First-principles data

We ran MACE-MPA-0 (machine-learned potential) on BaPbHfNbO6 (space group I-4m2) and found that its atomic volume is 14.5 Å^3/atom.